[HSE06] GeSi4(101) surface [I41/amd, no. 141], H-terminated 11.5 Å slab: calculated direct band gap = 1.660 eV
[vdW-DF3-opt1] Ni5Ta(100) surface [Cmmm, no. 65], 5.4 Å thick: near-Fermi-level density of states (DOS, window half-width ≈ 0.2 eV) = 1.119 states/eV per atom
[PBEsol] Na2TiGeO5 [P4/nmm], In substituting for Ge, 1 in 4: M_tot per cell = 0.972 μB, highest spin moment of any atom = 0.082 μB
[PBEsol+DMFT] VMg6CaO8 [P4/mmm, no. 123]: largest screened d-shell local moment in the paramagnetic phase = 2.920 μB, largest instantaneous d-electron local moment = 2.993 μB
[B3LYP+SOC] Ge7S2Se3Te2 [Cm], neutral S vacancy (site 2 of 2), 42-atom cell: calculated largest energy gap near the Fermi level = 0.587 eV, calculated energy separation between the highest filled and lowest empty states = 0.587 eV
[LDA] Mg2Cd2HgS5 [P1], Au substituting for Mg (site 2 of 2), 1 in 6: calculated largest energy gap near the Fermi level = 0.880 eV, calculated energy separation between the highest filled and lowest empty states = 0.000 eV
[HISS] AuNaO2(100) surface [Cmcm, no. 63], 3.6 Å thick (remark: doubtful: it includes the strain energy of another functional's geometry): E_surf = 0.16 J/m^2
[r²SCAN] Sc2Se2Te [Immm, no. 71]: formation energy = -1.78 eV per atom
[EAM (force field)] Au2Ta3(001) surface [I4/mmm, no. 139], 7.6 Å thick: E_surf = 0.71 J/m^2
[PBEsol] Zn3AsPO8 [P1, no. 1]: average electron effective mass = 0.38 m_0
[rMS-RPBEl] CuAgAuPd [P4mm, no. 99], substitutional Hg on the Au site, 1-in-8 replacement: near-Fermi-level density of states (DOS, window half-width ≈ 0.4 eV) = 0.340 states/eV per atom
[GAM] AlGa2 [P4/mmm, no. 123], neutral native Al interstitial, simulation box of 54 atoms: near-Fermi-level density of states (DOS, window half-width ≈ 0.4 eV) = 0.377 states/eV per atom